Simulation summary

Compound & Space group & Theory & Remark & ΔE$_f$ [eV atom⁻¹] \\
\hline
cubic sodium chromium fluoride Na$_4$CrF$_7$ & F$\bar{4}$3m, #216 & PBE+U & - & -2.9 \\
Mn3Ru3In2C2 & P-4m2 & RPBE & doubtful: it includes the strain energy of another functional's geometry & 0.1 \\
tetragonal potassium gold rhenium oxide KAuRe$_2$O$_8$ & I$\bar{4}$, #82 & revPBE & doubtful: it includes the strain energy of another functional's geometry & -1.3 \\
monoclinic ordered Bi$_2$S$_{1.5}$Te$_{1.5}$ & C2/m, #12 & PET-OMAD-S (machine-learned potential) & doubtful: it includes the strain energy of another functional's geometry & -0.3 \\